BrF3 (Cmc21)
functional: HSE06 with spin-orbit coupling
Rashba coefficient of the valence edge in HSE06: 0.07 eV Å
overall share of the conduction edge's spins on one axis in HSE06: 87 %
excess of the least direct gap over the band gap with spin-orbit coupling in HSE06: 0.25 eV
overall share of the valence edge's spins on one axis in HSE06: 100 %
valley splitting of the valence edge in HSE06: 0.000 meV

CdI4Po2Sb2 (P3m1)
functional: HSE06 with spin-orbit coupling
Rashba coefficient of the valence edge in HSE06: 3.90 eV Å
overall share of the conduction edge's spins on one axis in HSE06: 50 %
excess of the least direct gap over the band gap with spin-orbit coupling in HSE06: 0.01 eV
overall share of the valence edge's spins on one axis in HSE06: 50 %
valley splitting of the valence edge in HSE06: 0.000 meV